Within r²SCAN, WFeNi2 (I4/mmm) is found to have a μ_0M of 0.42 T and a spin polarization at the Fermi level of -41 %.
Within r²SCAN, Ag6ZnGa (P-1) is found to have a first-neighbor distance r(Ag–Zn) of 2.68 Å and a first-neighbor distance r(Ag–Ga) of 2.69 Å.